Simulation summary

1. a-Si₃N₄ surface at coverages of 4.3 nm⁻² for NH₂ and 4.3 nm⁻² for NH, etch step (*N)3Si(NH2) + HF(g) → (*N)2SiF(NH2) + *NH (HF breaking the Si-N back bond), reacting Si initially has N nearest neighbors at 1.72, 1.75, 1.77 and 1.77 Å and loses its bond to the one at 1.77 Å, 1.16 nm² cell: r2SCAN+rVV10 (remark: its edge-sharing tetrahedra may be unusually reactive; one patch of a glass that a learned potential made; one site of one small amorphous model; the surface is metastable, as it has a lower form) ZPE correction to ΔE_rxn (product relative to separated reactants) 0.13 eV
2. hydroxylated monoclinic HfO₂(001) surface with a bridging OH density of 7.6 nm⁻², reaction O-H* + O-HfCl3* → (O)2HfCl2* + HCl (later ligand exchange; following O-H* + HfCl4 → O-HfCl3* + HCl; the grafted Hf is bonded to two O and one OH of the surface; one surface proton has also moved), surface cell area 1.06 nm²: r2SCAN+rVV10 (remark: may be largely strain) change in zero-point energy on reaction to the separated products -0.11 eV
3. CaF2(111), ligand transfer F* + Al(CH3)3 → CH3* + AlF(CH3)2, which hands CH3 to a top Ca atom (originally bonded to 7 F), 1.52 nm² cell: r2SCAN+rVV10 (remark: the ligand ends on another atom) zero-point correction to ΔEr, non-interacting reactants to non-interacting products -0.02 eV
4. Zr2Al2O7 in the amorphous state, reaction Zr-O + H2O → Zr-OH + H-O of one molecule with one Zr-O bond, one site selected for a low-lying product, d(Zr–O) = 1.97 Å, ∠Zr–O–Zr = 104° and 146° involving this bond, attacked Zr with 6 O neighbors, leaving O with 3 Zr: r2SCAN+rVV10 (remark: a learned potential made the glass; other bonds change too; the molecule splits at another bond first; the attacked bond doesn't fully break) ZPE correction to the reaction energy (from the gas-phase molecule and pristine glass) 0.16 eV
5. amorphous SiO2 with one OH group to six Si (modelled as Si36O75H6), reaction Si-OH + H2O → Si-OH + H2O of one molecule with one Si-OH bond, at one 1.62 Å bond picked for a low transition state, with the attacked Si bonded to 4 O, and the leaving O to 1 H and 1 Si at an angle of 114° to the bond: r2SCAN+rVV10 (remark: the glass is a bond-switching model; an exchange, so it measures only a rearrangement of the glass) ΔZPE of reaction (free gas + empty glass → reacted glass + gas-phase by-product) -0.01 eV
6. Re(0001) at a terrace loading of 3.8 Br/nm², etch step *ReBr + *Br → ReBr2(g) (the Re is an adatom, and takes Br from the terrace), surface unit cell of 1.05 nm²: r2SCAN+rVV10 (remark: the open-shell product is less sure) zero-point vibrational energy correction to the reaction energy, final state the separated products -0.03 eV
7. otherwise adsorbate-free Si(001)-2×1 at +3.0% in-plane strain, reaction Cl* + H* → HCl(g) (recombinative desorption) at the two atoms of one dimer (Si-Cl and Si-H), surface cell area 2.51 nm²: r2SCAN+rVV10 (remark: a bare dimer is flat rather than buckled in some state; on this stretched face a flat dimer may be lower) change in zero-point energy on reaction to the separated products -0.08 eV
8. fluorinated (111)-oriented slab of bixbyite In₂O₃ with 3.4 × 10¹⁴ fluorine atoms per cm², ligand transfer F* + SOCl2 → Cl* + SOFCl, which hands Cl to a top In atom (originally bonded to 3 O and 3 F), surface unit cell of 1.78 nm²: r2SCAN+rVV10 (remark: the product has a lower form) zero-point correction to ΔEr, non-interacting reactants to non-interacting products 0.03 eV
9. a-MgSiO₃, reaction Si-O + HF → Si-F + H-O of one molecule with one Si-O bond, one bond selected for low product energy, r = 1.62 Å, CN(attacked Si) = 4 O, CN(leaving O) = 1 Si + 2 Mg, angles to the bond at the leaving atom 91° and 170°: r2SCAN+rVV10 (remark: a learned potential made the glass; other bonds change too; the molecule splits at another bond first) ZPE correction to the reaction energy (from the gas-phase molecule and pristine glass) 0.08 eV
10. (110) MgF₂, ligand transfer F* + Hhfac → hfac* + HF, which hands hfac to a top Mg atom (originally bonded to 5 F), surface unit cell of 1.58 nm²: r2SCAN+rVV10 (remark: the product has a lower form) zero-point correction to ΔEr, non-interacting reactants to non-interacting products -0.11 eV
11. a-Si₂N₂O, reaction Si-O + HCl → Si-Cl + H-O of one molecule with one Si-O bond, attack at the Si of one SiO1N3 unit, 1.64 Å bond taken as typical, leaving O shared by 2 Si with a bridging angle of 126°: r2SCAN+rVV10 (remark: a learned potential made the glass; other bonds change too) ZPE correction to the reaction energy (from the gas-phase molecule and pristine glass) 0.16 eV
12. Ru (101̄0) surface, no adsorbates, etch step Cl2(g) → 2 Cl (each on 2 Ru) (Cl2 breaking its Cl-Cl bond), surface unit cell of 0.92 nm²: r2SCAN+rVV10 (remark: its electronic state is in doubt; r2SCAN+rVV10's magnetism here may be an artefact) ZPVE correction to ΔE_rxn (product relative to separated reactants) 0.03 eV